Computed values

formula	space group	method	mass density [g/cm^3]	decomposition energy ΔEd (compound minus competing phases) [meV per atom]	E_coh per atom [eV atom⁻¹]	DOS(EF) [per eV per atom]
La5Sn4	P63/mcm	DFT (PBE)	6.64	49	4.50	0.98